First-principles data

With GW (G0W0@r²SCAN), we obtain for Cs2NbOBr5 (I4mm) a calculated bandgap energy of 3.77 eV.
With r2SCAN meta-GGA, we obtain for Ce6CoBi2 intermetallic (P21/c) a ΔH_f of -0.49 eV atom⁻¹.
Calculations on RbBiMgPdO6 (P312) with DFT (PBEsol) yield a PBEsol share of the thermal expansion from γ > 0 modes offset by γ < 0 modes at 300 K of 0.0 %.
Calculations on the copper hafnium sulfide Cu2HfS3 (P31m) with DFT (PBE) yield a volumetric mass density of 6.11 g cm⁻³, an energy relative to competing phases of -7 meV/atom and a cohesion energy of 4.64 eV atom⁻¹.
Calculations on CaGdIn2 intermetallic (P4/mmm) with r2SCAN meta-GGA yield a mean atomic volume of 27.7 Å^3/atom.
With a learned potential, on a structure that the potential relaxed and DFT didn't, we obtain for Cs2PdI2Cl3 (I4/mmm) a V_MLIP (MLIP-relaxed geometry, not DFT-relaxed) of 36.15 Å^3/atom, an energy of formation ΔE_f from a machine-learned interatomic potential at the geometry optimized with that potential rather than DFT of -1.286 eV atom⁻¹ and a MLIP energy above competing phases (MLIP-relaxed structure, no DFT relaxation) of 64 meV/atom.
Calculations on the copper chromium vanadium oxide CuCr2VO6 (R3) with HSE06 hybrid DFT yield a bandgap calculated with the HSE06 hybrid functional of 1.63 eV.
Calculations on the potassium thallium oxide KTlO (C2/m) with DFT (PBE) yield a volumetric mass density of 5.79 g cm⁻³, an energy relative to competing phases of -86 meV/atom and a cohesion energy of 2.96 eV atom⁻¹.
Calculations on the cesium thallium iodide CsTl4I5 (P4/mmm) with rev-vdW-DF2 yield a magnetization M of 0.00 μB per atom.
Calculations on the rubidium manganese fluoride RbMnF4 (P4/mbm) with DFT (PBE) yield a volumetric mass density of 3.52 g cm⁻³ and a cohesion energy of 4.18 eV atom⁻¹.
With r2SCAN meta-GGA, we obtain for the lanthanum indium hydride LaInH (P4/mmm) a magnetization M of 0.17 μB per atom.
Calculations on PtBe5 (F-43m) with r2SCAN meta-GGA yield a volumetric mass density of 7.53 g cm⁻³ and a cohesion energy of 4.60 eV atom⁻¹.